Calculated properties

formula & system & functional & remark & result \\
\hline
the reaction Co(tmeda)Cl* → CoCl* + tmeda* on Co/Si-terminated CoSi(100) precovered with 15.4 Si per nm² & 1.56 nm² cell, tmeda: tetramethylethylenediamine & harmonic transition-state theory on RPBE//rev-vdW-DF2 & the surface itself rearranges; an adsorbed state may be short-lived; the saddle has no imaginary mode on a rigid slab; the layer is metastable; a lower path, on which other bonds change too, may exist; DFT didn't follow the whole path; the saddle is mainly another motion than the bond's breaking & log10 of the forward rate constant in s⁻¹ (200 °C) 8.6; log10 of the forward rate constant in s⁻¹ (300 °C) 9.6; log10 of the forward rate constant in s⁻¹ (400 °C) 10.4 \\
scission of surface-bound CNH$_{2}$ into surface-bound NH$_{2}$ and a carbon adatom on the Al termination of RuAl(100) & - & harmonic transition-state theory on RPBE//rev-vdW-DF2 & - & log10 of the forward rate constant in s⁻¹ (200 °C) 7.5; log10 of the forward rate constant in s⁻¹ (300 °C) 8.6; log10 of the forward rate constant in s⁻¹ (400 °C) 9.4; log10 of the backward rate constant in s⁻¹ (300 °C, per site at unit coverages) -0.2 \\
CCHO* + O* -> CCO* + OH* on Ru (10$\bar{1}$5) & - & harmonic transition-state theory on RPBE//rev-vdW-DF2 & - & log10 of the forward rate constant in s⁻¹ (200 °C, per site at unit coverages) -8.7; log10 of the forward rate constant in s⁻¹ (300 °C, per site at unit coverages) -4.9; log10 of the forward rate constant in s⁻¹ (400 °C, per site at unit coverages) -2.1; log10 of the backward rate constant in s⁻¹ (300 °C, per site at unit coverages) -2.9 \\
*SiHN(C(CH$_{3}$)(NCH$_{3}$))(CH$_{3}$) dissociation to *Me-amd + *SiH on the Ni termination of δ-Ni$_{2}$Si(100) (unit cell with b < a < c) & Me-amd: N,N'-dimethylacetamidinate & harmonic transition-state theory on r2SCAN+rVV10//rev-vdW-DF2 & the same calculation in rev-vdW-DF2 missed its lab check on barriers & log10 of the forward rate constant in s⁻¹ (200 °C) 3.7; log10 of the forward rate constant in s⁻¹ (300 °C) 5.3; log10 of the forward rate constant in s⁻¹ (400 °C) 6.5; log10 of the backward rate constant in s⁻¹ (300 °C, per site at unit coverages) 7.9 \\
cleavage of boron from surface-bound BBB, with B2 and B both staying adsorbed, on tetragonal WSi$_{2}$(112) terminated by silicon & - & harmonic transition-state theory on rev-vdW-DF2 & this method missed its lab check on barriers; the surface itself rearranges; a lower path, on which other bonds change too, may exist; only an estimate, as no saddle converged & log10 of the forward rate constant in s⁻¹ (200 °C) 0.9; log10 of the forward rate constant in s⁻¹ (300 °C) 3.0; log10 of the forward rate constant in s⁻¹ (400 °C) 4.5 \\
Al(CH$_{2}$CHCH$_{2}$)(C$_{2}$H$_{5}$)(ads) → Al(CH$_{2}$CHCH$_{2}$)(ads) + C$_{2}$H$_{5}$(ads) on mixed-terminated (Al/Ni) NiAl(110) & - & harmonic transition-state theory on optB88-vdW//rev-vdW-DF2 & the same calculation in rev-vdW-DF2 missed its lab check on barriers & log10 of the forward rate constant in s⁻¹ (200 °C) 4.5; log10 of the forward rate constant in s⁻¹ (300 °C) 6.0; log10 of the forward rate constant in s⁻¹ (400 °C) 7.1; log10 of the backward rate constant in s⁻¹ (300 °C, per site at unit coverages) 9.8 \\
reaction Mo(CO)* → Mo* + CO* on Si-terminated hexagonal MoSi2(10-11) & - & harmonic transition-state theory on rev-vdW-DF2 & this method missed its lab check on barriers; an earlier saddle may be higher & log10 of the forward rate constant in s⁻¹ (200 °C) -1.2; log10 of the forward rate constant in s⁻¹ (300 °C) 1.2; log10 of the forward rate constant in s⁻¹ (400 °C) 2.9; log10 of the backward rate constant in s⁻¹ (300 °C, per site at unit coverages) 3.4 \\
the reaction Al(N(CH3)2)3* + TiI4* → Al(N(CH3)2)3I* + TiI3* on Al-terminated Al3Ti(110) & - & harmonic transition-state theory on rev-vdW-DF2 & this method missed its lab check on barriers; close to its periodic image, so may depend on the cell's size; only an estimate, as no saddle converged & log10 of the forward rate constant in s⁻¹ (200 °C, per site at unit coverages) 1.2; log10 of the forward rate constant in s⁻¹ (300 °C, per site at unit coverages) 3.2; log10 of the forward rate constant in s⁻¹ (400 °C, per site at unit coverages) 4.7; log10 of the backward rate constant in s⁻¹ (300 °C, per site at unit coverages) 7.3 \\
the reaction Al(CH3CH(CH2)CH3)2* + TiF4* → Al(CH3CH(CH2)CH3)2F* + TiF3* on Al-terminated γ-TiAl(110) & - & harmonic transition-state theory on r2SCAN+rVV10//rev-vdW-DF2 & the same calculation in rev-vdW-DF2 missed its lab check on barriers; no saddle was found on the path; the slab's lower magnetic state isn't used & log10 of the forward rate constant in s⁻¹ (200 °C, per site at unit coverages) 7.7; log10 of the forward rate constant in s⁻¹ (300 °C, per site at unit coverages) 8.8; log10 of the forward rate constant in s⁻¹ (400 °C, per site at unit coverages) 9.5 \\
the reaction CHCHCHCHCCHO* + O* → CCHCHCHCCHO* + OH* on Ir(211) & - & harmonic transition-state theory on RPBE//rev-vdW-DF2 & a much lower path may exist & log10 of the forward rate constant in s⁻¹ (200 °C, per site at unit coverages) -9.8; log10 of the forward rate constant in s⁻¹ (300 °C, per site at unit coverages) -5.7; log10 of the forward rate constant in s⁻¹ (400 °C, per site at unit coverages) -2.8; log10 of the backward rate constant in s⁻¹ (300 °C, per site at unit coverages) -1.7 \\
N$_{2}$(ads) → 2 N(ads) on Rh(111) with 6.0 preadsorbed N atoms per nm² & surface cell area 1.01 nm² & harmonic transition-state theory on optB88-vdW//rev-vdW-DF2 & the same calculation in rev-vdW-DF2 missed its lab check on clean surfaces' barriers; the layer has a lower arrangement that the search missed & log10 of the forward rate constant in s⁻¹ (200 °C) -21.1; log10 of the forward rate constant in s⁻¹ (300 °C) -15.4; log10 of the forward rate constant in s⁻¹ (400 °C) -11.4; log10 of the reaction probability per collision from the gas (300 °C, if the layer doesn't block it) -26.2 \\
splitting of chemisorbed CH$_{3}$C(O)CHC(CH$_{2}$)O into adsorbed CH$_{3}$C(O)CHC(CH)O and a hydrogen adatom on Si-terminated CoSi$_{2}$(111) & - & harmonic transition-state theory on r2SCAN+rVV10//rev-vdW-DF2 & the same calculation in rev-vdW-DF2 missed its lab check on barriers; the surface itself rearranges & log10 of the forward rate constant in s⁻¹ (200 °C) 5.0; log10 of the forward rate constant in s⁻¹ (300 °C) 6.4; log10 of the forward rate constant in s⁻¹ (400 °C) 7.4; log10 of the backward rate constant in s⁻¹ (300 °C, per site at unit coverages) 3.9 \\
the reaction MoH(CO)2* → MoH(CO)* + CO* on Mo(110) & - & harmonic transition-state theory on rev-vdW-DF2 & this method missed its lab check on barriers & log10 of the forward rate constant in s⁻¹ (200 °C) 7.9; log10 of the forward rate constant in s⁻¹ (300 °C) 8.8; log10 of the forward rate constant in s⁻¹ (400 °C) 9.5; log10 of the backward rate constant in s⁻¹ (300 °C, per site at unit coverages) 11.2 \\
reaction Co(tmeda)Cl2* + H* → Co(tmeda)Cl* + HCl* on Al/Co-terminated CoAl(110) & tmeda: tetramethylethylenediamine & harmonic transition-state theory on r2SCAN+rVV10//rev-vdW-DF2 & the same calculation in rev-vdW-DF2 missed its lab check on barriers; the energy of spin polarization is rev-vdW-DF2's; may be too high, as its change with spin is borrowed; only an estimate, as no saddle converged; the slab's lower magnetic state isn't used & log10 of the forward rate constant in s⁻¹ (200 °C, per site at unit coverages) -1.2; log10 of the forward rate constant in s⁻¹ (300 °C, per site at unit coverages) 1.3; log10 of the forward rate constant in s⁻¹ (400 °C, per site at unit coverages) 3.1; log10 of the backward rate constant in s⁻¹ (300 °C, per site at unit coverages) 10.7 \\
CH$_{3}$N* → CH$_{3}$* + N* on Al/Rh-terminated RhAl(110) & - & harmonic transition-state theory on r2SCAN+rVV10//rev-vdW-DF2 & the same calculation in rev-vdW-DF2 missed its lab check on barriers & log10 of the forward rate constant in s⁻¹ (200 °C) -7.5; log10 of the forward rate constant in s⁻¹ (300 °C) -3.9; log10 of the forward rate constant in s⁻¹ (400 °C) -1.4; log10 of the backward rate constant in s⁻¹ (300 °C, per site at unit coverages) 0.5 \\
RhCl(CO)$_{2}$* → RhCl(CO)* + CO* over the Si-terminated (011) facet of RhSi (MnP-type structure, b < a < c) & - & harmonic transition-state theory on rev-vdW-DF2 & this method missed its lab check on barriers; it probably has a faster way to split; DFT didn't follow the whole path & log10 of the forward rate constant in s⁻¹ (200 °C) 8.0; log10 of the forward rate constant in s⁻¹ (300 °C) 8.9; log10 of the forward rate constant in s⁻¹ (400 °C) 9.6; log10 of the backward rate constant in s⁻¹ (300 °C, per site at unit coverages) 9.5; log10 of the reaction probability per collision from the gas (300 °C) 0.0 \\